DFT results

## Pd in place of one Ti atom 1.0 Å below the Si-terminated C49-TiSi2(021) surface, axes a < c < b
RPBE on rescaled rev-vdW-DF2 geometries results
remark: the same calculation in rev-vdW-DF2 missed its lab check on pure metals; the real surface would probably be partly covered by its own adatoms
substitution energy (Pd taken from solid Pd, Ti returned to solid Ti): 1.02 eV
segregation energy (from the like site 4.5 Å deep, negative if this site is favored): -1.30 eV

## P_Cu in a-Cu50Zr50, mean over sites
PBEsol on r2SCAN geometries results
remark: not checked against measurements; a learned potential made the glass
substitution energy (against bulk P and bulk Cu): -2.48 eV

## La_W in a-WSi2, mean over sites
PBEsol on r2SCAN geometries results
remark: not checked against measurements; a learned potential made the glass
substitution energy (against bulk La and bulk W): 1.22 eV

## Hf in place of one Sc atom 4.8 Å below the Sc-terminated ScSi(010) surface, axes c < a < b
BEEF-vdW on rescaled rev-vdW-DF2 geometries results
remark: the same calculation in rev-vdW-DF2 missed its lab check on pure metals; run without spin, though it may be magnetic
substitution energy (Hf taken from solid Hf, Sc returned to solid Sc): 0.10 eV

## substitutional Zr atom in the top layer of Mo(100)
r2SCAN+rVV10 on rescaled rev-vdW-DF2 geometries results
remark: the same calculation in rev-vdW-DF2 missed its lab check on pure metals
substitution energy (Zr taken from solid Zr, Mo returned to solid Mo): -1.37 eV
segregation energy (from the like site 4.6 Å deep, negative if this site is favored): -1.62 eV

## substitutional Si on a top-layer N site of the TiN(100) surface, Si relaxes off the site
RPBE on rescaled rev-vdW-DF2 geometries results
remark: the same calculation in rev-vdW-DF2 missed its lab check on pure metals
substitution energy (Si taken from solid Si, N returned to gaseous NH3 minus 3/2 H2): 1.22 eV

## W in place of one Ti atom 0.4 Å below the Si/Ti-terminated TiSi(210) surface, axes b < c < a
RPBE on rescaled rev-vdW-DF2 geometries results
remark: the same calculation in rev-vdW-DF2 missed its lab check on pure metals; not fully relaxed
substitution energy (W taken from solid W, Ti returned to solid Ti): 1.12 eV
segregation energy (from the like site 5.1 Å deep, negative if this site is favored): -0.20 eV

## Pd-substituted tetragonal MoSi2(110) (one Mo site, 0.1 Å below the Mo/Si-terminated surface)
BEEF-vdW on rescaled rev-vdW-DF2 geometries results
remark: the same calculation in rev-vdW-DF2 missed its lab check on pure metals
substitution energy (Pd taken from solid Pd, Mo returned to solid Mo): -0.72 eV
segregation energy (from the like site 4.6 Å deep, negative if this site is favored): -2.92 eV